According to PET-MAD-S 1.6 (machine-learned potential), a neutral Zr-on-Ta antisite (site 1 of 2) in ZrTa2Nb3N6 (space group Cm) (36-atom cell, from the pure elements) has a formation energy of -1.32 eV. According to PBEsol, a neutral Al vacancy in InAlSb2 (space group P-4m2) (32-atom cell, from the pure elements) has a formation energy of 2.38 eV. According to PW91, a neutral As vacancy (site 1 of 4) in Ga4AlPAs4 (space group P1) (30-atom cell, from the pure elements) (remark: doubtful: it includes the strain energy of another functional's geometry) has a formation energy of 3.61 eV. According to r2SCAN, Ga_{i}⁰ in orthorhombic InGaAl2N4 (space group Pmm2) (supercell size: 32 atoms, reference: pure elements) has a formation energy of 7.51 eV. At the SevenNet-0 (machine-learned potential) level, C_{N}⁰ in trigonal Zr3CN2 (space group P-3m1) (supercell size: 24 atoms, reference: pure elements) shows a formation energy of 1.50 eV. At the PBE level, V_{Ge}⁰ (next to 2 Ge and 2 Sn) in orthorhombic Si3Ge2Sn (space group Imm2) (supercell size: 30 atoms, reference: pure elements) shows a formation energy of 1.47 eV. At the r2SCAN level, Na_{Li}⁰ in rhombohedral NaLiNb2O6 (space group R3) (supercell size: 40 atoms, reference: pure elements) shows a formation energy of 0.30 eV. At the r2SCAN level, V_{Ti}⁰ in orthorhombic HfTiSi2 (space group Pmn2_1) (supercell size: 32 atoms, reference: pure elements) (remark: doubtful: it includes the strain energy of another functional's geometry) shows a formation energy of 3.29 eV.